Calculated properties

- tungstia [#41], temperature: 300: r²SCAN phonon thermal conductivity κ_ph in the direction where it is highest, from the Boltzmann equation with r2SCAN at room temperature 7.96 W m⁻¹ K⁻¹, isotopically pure average lattice thermal conductivity at room temperature (r2SCAN, BTE) 4.29 W m⁻¹ K⁻¹, four-phonon scattering fraction for heat-carrying modes at room temperature from the Boltzmann transport equation with r2SCAN 6.9 %, mean free path above which phonons carry half of the heat at room temperature (Boltzmann transport, r²SCAN) 15.0 nm, phononic thermal conductivity κ_ph parallel to the crystallographic a axis at room temperature from the BTE at the r2SCAN level 7.95 W m⁻¹ K⁻¹, lattice thermal cond. κ_latt ∥ b (T = 300 K, r2SCAN, Boltzmann eq.) 2.16 W m⁻¹ K⁻¹
- BeZn3Se4 [#215], temperature: 300: r²SCAN phonon thermal conductivity κ_ph in the direction where it is highest, from the Boltzmann equation with r2SCAN at room temperature 15.83 W m⁻¹ K⁻¹, isotopically pure average lattice thermal conductivity at room temperature (r2SCAN, BTE) 17.09 W m⁻¹ K⁻¹, four-phonon scattering fraction for heat-carrying modes at room temperature from the Boltzmann transport equation with r2SCAN 13.4 %, mean free path above which phonons carry half of the heat at room temperature (Boltzmann transport, r²SCAN) 124.0 nm, phononic thermal conductivity κ_ph parallel to the crystallographic a axis at room temperature from the BTE at the r2SCAN level 15.83 W m⁻¹ K⁻¹, lattice thermal cond. κ_latt ∥ b (T = 300 K, r2SCAN, Boltzmann eq.) 15.83 W m⁻¹ K⁻¹
- Nb3NiBi2PbTlO13 [#1], temperature: 300: r²SCAN (remark: without scattering by spins) phonon thermal conductivity κ_ph in the direction where it is highest, from the Boltzmann equation with r2SCAN at room temperature 1.61 W m⁻¹ K⁻¹, isotopically pure average lattice thermal conductivity at room temperature (r2SCAN, BTE) 1.56 W m⁻¹ K⁻¹, phononic thermal conductivity κ_ph parallel to the crystallographic a axis at room temperature from the BTE at the r2SCAN level 1.61 W m⁻¹ K⁻¹, lattice thermal cond. κ_latt ∥ b (T = 300 K, r2SCAN, Boltzmann eq.) 1.58 W m⁻¹ K⁻¹, c-axis phonon thermal conductivity κ_ph at room temperature (Boltzmann transport equation, r²SCAN meta-GGA) 1.56 W m⁻¹ K⁻¹
- Th3P4-type Th3Sb4, temperature: 300: r²SCAN phonon thermal conductivity κ_ph in the direction where it is highest, from the Boltzmann equation with r2SCAN at room temperature 2.78 W m⁻¹ K⁻¹, isotopically pure average lattice thermal conductivity at room temperature (r2SCAN, BTE) 2.79 W m⁻¹ K⁻¹, four-phonon scattering fraction for heat-carrying modes at room temperature from the Boltzmann transport equation with r2SCAN 4.9 %, mean free path above which phonons carry half of the heat at room temperature (Boltzmann transport, r²SCAN) 29.5 nm, phononic thermal conductivity κ_ph parallel to the crystallographic a axis at room temperature from the BTE at the r2SCAN level 2.78 W m⁻¹ K⁻¹, lattice thermal cond. κ_latt ∥ b (T = 300 K, r2SCAN, Boltzmann eq.) 2.78 W m⁻¹ K⁻¹; vs experiment: thermal conductivity 7.48 W/(m K)
- diantimony tritelluride [#186], temperature: 300: r²SCAN+rVV10 phonon thermal conductivity κ_ph in the direction where it is highest, from the Boltzmann equation with r2SCAN at room temperature 1.92 W m⁻¹ K⁻¹, isotopically pure average lattice thermal conductivity at room temperature (r2SCAN, BTE) 1.45 W m⁻¹ K⁻¹, four-phonon scattering fraction for heat-carrying modes at room temperature from the Boltzmann transport equation with r2SCAN 9.0 %, mean free path above which phonons carry half of the heat at room temperature (Boltzmann transport, r²SCAN) 16.9 nm, phononic thermal conductivity κ_ph parallel to the crystallographic a axis at room temperature from the BTE at the r2SCAN level 1.92 W m⁻¹ K⁻¹, lattice thermal cond. κ_latt ∥ b (T = 300 K, r2SCAN, Boltzmann eq.) 1.92 W m⁻¹ K⁻¹; vs experiment: Sb2Te3 (R-3m): thermal conductivity 4 W/(m K) (in the basal plane, bulk, approximate)
- Bi2In2RbCs5As2 [#8]: r²SCAN+rVV10 phonon thermal conductivity κ_ph in the direction where it is highest, from the Boltzmann equation with r2SCAN at room temperature 0.40 W m⁻¹ K⁻¹
- hafnium molybdate [#12], temperature: 300: r²SCAN+rVV10 phonon thermal conductivity κ_ph in the direction where it is highest, from the Boltzmann equation with r2SCAN at room temperature 3.29 W m⁻¹ K⁻¹, isotopically pure average lattice thermal conductivity at room temperature (r2SCAN, BTE) 2.36 W m⁻¹ K⁻¹, four-phonon scattering fraction for heat-carrying modes at room temperature from the Boltzmann transport equation with r2SCAN 20.0 %, mean free path above which phonons carry half of the heat at room temperature (Boltzmann transport, r²SCAN) 12.8 nm, phononic thermal conductivity κ_ph parallel to the crystallographic a axis at room temperature from the BTE at the r2SCAN level 2.20 W m⁻¹ K⁻¹, lattice thermal cond. κ_latt ∥ b (T = 300 K, r2SCAN, Boltzmann eq.) 3.29 W m⁻¹ K⁻¹
- bismuth pyrotitanate [#4], temperature: 300: r²SCAN phonon thermal conductivity κ_ph in the direction where it is highest, from the Boltzmann equation with r2SCAN at room temperature 1.85 W m⁻¹ K⁻¹, isotopically pure average lattice thermal conductivity at room temperature (r2SCAN, BTE) 1.37 W m⁻¹ K⁻¹, four-phonon scattering fraction for heat-carrying modes at room temperature from the Boltzmann transport equation with r2SCAN 14.4 %, mean free path above which phonons carry half of the heat at room temperature (Boltzmann transport, r²SCAN) 9.7 nm, phononic thermal conductivity κ_ph parallel to the crystallographic a axis at room temperature from the BTE at the r2SCAN level 1.85 W m⁻¹ K⁻¹, lattice thermal cond. κ_latt ∥ b (T = 300 K, r2SCAN, Boltzmann eq.) 1.16 W m⁻¹ K⁻¹